## bare Ru(0001), tricarbonyl(1,3-cyclohexadiene)ruthenium adsorbed, 1.01 nm² cell
r²SCAN+rVV10 results
shortest distance from the molecule's C to the surface's Ru: 2.13 Å
shortest distance from the molecule's O to the surface's Ru: 2.13 Å
elongation of the molecule's most stretched C-O bond on adsorption: 9 %
net Bader charge of the adsorbed molecule: -1.49 e

## amorphous InGaZnO₄ generated with a cooling rate of 3 K/ps, O atom (neighbours Ga at 1.88 Å (which has 4 O), Ga at 1.89 Å (3 O), Ga at 1.92 Å (4 O); 3.01 Å from the defect) at an O vacancy (charge 0; the missing O was bonded to 1 In and 2 Ga; nearest metals Ga at 1.7 Å, In at 1.9 Å, Ga at 2.4 Å, In at 3.3 Å and Ga at 3.4 Å)
LAK on r²SCAN geometries results
remark: such values missed their lab check; a learned potential made the glass
quadrupole coupling C_Q of ¹⁷O: 4.73 MHz
field-gradient asymmetry η: 0.64

## In₃AlAs₄ (indium aluminum arsenide) (space group P4̄3m), Co_In center, chemically ordered alloy
DFT-HSE06 results
remark: a further charge may be stable; this method missed its lab check
highest stable charge: 0.00 e
lowest stable charge: -1 e

## gaseous Ge(dmamp), name: (1-dimethylamino-2-methyl-2-propoxo)germanium
ωB97X-D3(BJ) results
zero-point energy: 5.498 eV

## otherwise H-covered Si(110), band of the Si-Cl stretch of Cl bonded to Si (mixed with the motion of the slab's own bonds; 2 modes per cell) at the reacting site after the step SiH2Cl2(g) → SiH2Cl* + Cl* (at two bonded surface atoms (bare Si and bare Si)), 1.3 nm² cell
r²SCAN+rVV10 results
remark: the product may have lower forms
harmonic wavenumber of the band's lowest mode: 522 cm-1
harmonic wavenumber of the band's highest mode: 544 cm-1
harmonic wavenumber (as seen by a field normal to the surface): 543 cm-1
harmonic wavenumber (as seen by a field parallel to the surface): 533 cm-1

## beta-silicon nitride, Mg_Si center, charge -1, spin 1/2, about Cs symmetry, nucleus: N with 3 Si at 1.72 to 1.74 Å, 2.76 Å from the atom with the most spin, mean of 2 alike
DFT-HSE06 results
net p spin on the atom (in its PAW sphere): 0.014 electrons

## SiMe3(NMe2) adsorbed on TiN(111), with a full layer of O in the places of the next N, and H on one O in three, undissociated, 1.08 molecules/nm²
vdW-DF2 results
remark: not checked against measurements; an idealized termination
adsorption energy (negative if bound): -1.01 eV

## Si-doped polar orthorhombic Hf₀.₅Zr₀.₅O₂ (Pca2₁) with Si on 6.25% of cation sites, in-plane cell vectors of the polar phase's (111) plane scaled by -1% biaxial strain, own orientation of lowest energy, one special quasi-random Hf₁₅Zr₁₅Si₂O₆₄ cell
r²SCAN+rVV10 results
remark: not checked against measurements
energy relative to the polar Pca21 film: 0.0 meV per formula unit

## amorphous SiO2 with 4.1 OH per nm², bis(ethylcyclopentadienyl)ruthenium adsorbed on a full inhibitor layer of methanesulfonic acid (bound by MeSO3H + OH* → CH3SO3* + H2O; 3.4 per nm²), 1.45 nm² cell
transition-state theory on rev-vdW-DF2//r²SCAN+rVV10 results
remark: not checked against measurements; one patch of a glass that a learned potential made; the slab has a lower form; with estimated vibrations
Arrhenius activation energy of molecular desorption (250 °C): 0.58 eV
log10 of the rate constant of molecular desorption in s⁻¹ (150 °C): 11.3
log10 of the rate constant of molecular desorption in s⁻¹ (250 °C): 12.7

## OH-terminated amorphous HfO₂ (6.7 OH nm⁻²), reaction toluidine → toluidine* (which only swaps a proton with the surface; toluidine = p-toluidine), lateral cell area: 1.19 nm²
r²SCAN+rVV10 results
remark: one patch of a glass that a learned potential made
Bader charge of the reacting Hf atom at the transition state: 2.73 e
Bader charge of the reacting O atom at the transition state: -1.23 e
Bader charge of the reacting N atom at the transition state: -1.28 e
Bader charge of the reacting H atom at the transition state: 0.65 e

## intermediate of the gas-phase reaction SiCl(CH3)3 + Si(CH3)(OSiH3)3 → Si(CH3)4 + SiCl(OSiH3)3, singlet, whose only reacting bonds are the old Si-C and the new Si-C; second reactant: a molecular model of a methyl; surface modeled: a low-k organosilicate
r²SCAN-D4//ωB97X-D3(BJ) results
remark: not checked against measurements
enthalpy at 298 K relative to the separated reactants: 179.4 kJ/mol

## La₇Pd₃ intermetallic (space group P6₃mc), r2SCAN-relaxed structure
HSE06 + Boltzmann transport with a constant mean free path results
remark: the same calculation in r2SCAN missed its lab check
apparent carrier density from the size of the mean Hall coefficient at 295 K: 1.73 ×10²² cm⁻³
Hall mobility at 295 K per nm of mean free path: 1.11 cm²/(V s)